crystal; space group; case; method; computed band gap [eV]
Pb4SnSSe4; I4/m; (100) surface, 9.5 Å film; HSE06; 1.38